{"compound": "Ga2TeSe2", "space_group": "#9", "method": "HSE06", "theoretical bandgap [eV]": 2.05}
{"compound": "chalcopyrite ZnSiSb2", "method": "HSE06", "theoretical bandgap [eV]": 1.18}
{"compound": "YNiSi", "space_group": "P63/mmc", "method": "r2SCAN", "theoretical bandgap [eV]": 0.00}
{"compound": "MgHgC2O6", "space_group": "#148", "method": "r2SCAN", "theoretical bandgap [eV]": 2.65}
{"compound": "ZrPt2Se6", "space_group": "#164", "method": "HSE06", "theoretical bandgap [eV]": 0.00}
{"compound": "Ga2InP4H3", "space_group": "#36", "method": "HSE06", "theoretical bandgap [eV]": 2.26}
{"compound": "ThLiCsTe3", "space_group": "#63", "method": "HSE06", "theoretical bandgap [eV]": 2.38}
{"compound": "ScLiAs2O7", "space_group": "#5", "method": "DD-r²SCANH with spin-orbit coupling", "theoretical bandgap [eV]": 7.69}